DFT results

[ωB97X-D3(BJ)] gas-phase reaction Mo(MeCp)(CO)(NO) + SiH(OSiH3)3 → MoH(Si(OSiH3)3)(MeCp)(CO)(NO), second reactant: a molecular model of a hydride; surface modeled: silica: Hirshfeld charge on the Mo in the first reactant = 0.43 e, H-Si distance (reacting bond in the second reactant) = 1.47 Å, H-Si Mayer bond order (reacting bond in the second reactant) = 0.97